DFT results

* RbGa2F7 in Cmmm: HSE06 (remark: doubtful) hole effective mass m_h* harmonically averaged over directions 3.913 m_e
* ordered SrTe0.5Se2.5 in Cmm2, #35: AM05 conduction-band effective mass 0.38 m_e
* MgZn5Se2Te4 in P3m1, #156, neutral antisite Se on the Te sublattice (site 4 of 4), relative to the pure elements, supercell of 36 atoms: LDA (remark: doubtful: it includes the strain energy of another functional's geometry) E_f -0.51 eV
* (100)-oriented La2GeS5 surface in Pbam, #55, 3.9 Å thin film: PBEsol CBM depth below vacuum 5.23 eV